Computed values

C1 Hf3 N2 in P-3m1 / DFT-LDA / volume per atom: 11.4 Å^3/atom